- orthorhombic C2 Rh1 Ta4 (space group Cmcm): r2SCAN meta-GGA mean Ta Bader volume 13.2 Å^3, mean Rh Bader volume 20.3 Å^3, mean C Bader volume 11.7 Å^3
- CoPt6Ge (space group Fmmm): r2SCAN meta-GGA average volume per atom 14.8 Å³/atom
- orthorhombic Al1 Ni1 Sc2 (space group Pmm2): r2SCAN meta-GGA interband ε2 averaged over 800–2500 nm 28
- orthorhombic Be1 N4 Sr1 Th2 (space group Cmcm): r2SCAN meta-GGA me* 0.63 m_0
- tetragonal Nb2 Rh1 Ta1 (space group P42/mmc): r2SCAN meta-GGA CIE L* 85, a* value -2, CIE b* 0.00, C* 2
- tetragonal Ba1 La2 Mn6 Si6 (space group I4/mmm): r2SCAN meta-GGA G-modulus 55.0 GPa, elastic modulus 128 GPa, transverse contraction ratio 0.17, ρ 5.18 g cm⁻³, modulus of hydrostatic compression 62.5 GPa, universal anisotropy index (5G_V/GR + KV/KR − 6) 0.57
- monoclinic Ag2 F6 Ni1 Sr1 (space group P21/c): r2SCAN+U mean Ag Bader volume 19.2 Å^3, mean Sr Bader volume 16.3 Å^3, mean Ni Bader volume 8.7 Å^3, mean F Bader volume 13.4 Å^3
- rhombohedral Ga2 Rh3 S2 (space group R-3m): r2SCAN meta-GGA bulk modulus 124 GPa